| Compound | System | Theory | Remark | Result |
|---|---|---|---|---|
| Al(iPr-amd) adsorbed on Al-terminated θ-CuAl2(001) | iPr-amd: N,N'-diisopropylacetamidinate | rev-vdW-DF2 | - | d(Al_ads–Cu_surf), shortest 2.57 Å; shortest Al-Al bond length at the adsorbate/surface interface 2.68 Å; d(C_ads–Al_surf), shortest 2.22 Å; d(N_ads–Al_surf), shortest 1.92 Å; longest C–C bond in the adsorbed species 1.53 Å; longest intra-adsorbate Al-N bond length 2.06 Å |
| AlH2(acac) on Cu(111) | acac: acetylacetonate | rev-vdW-DF2 | some starts fell apart, so it may be short-lived | d(Al_ads–Cu_surf), shortest 2.40 Å; d(H_ads–Cu_surf), shortest 1.71 Å; longest C–C bond in the adsorbed species 1.49 Å; d(Al–O) in the adsorbate 1.82 Å; d(C–O) in the adsorbate 1.30 Å; longest intra-adsorbate Al-H bond length 2.00 Å |